Simulation summary

ωB97X-D3(BJ) predicts that gaseous Se(NHMe)(NEtMe) (name: (ethylmethylamido)(methylamido)selenium) has a shortest Se-N distance (center to ligand) of 1.820 Å, a longest Se-N distance (center to ligand) of 1.829 Å and a N-Se-N angle of 108 degrees.
ωB97X-D3(BJ) gives gaseous Se(NH2)(NEt2)⁻ (doublet, anion of: amido(diethylamido)selenium) (remark: the ion is at best metastable) a shortest Se-N distance (center to ligand) of 2.064 Å, a longest Se-N distance (center to ligand) of 2.099 Å and a N-Se-N angle of 149 degrees.
ωB97X-D3(BJ) gives gaseous Se(NEtMe)2⁻ (doublet, in loosely held pieces, anion of: bis(ethylmethylamido)selenium) a shortest Se-N distance of 1.911 Å.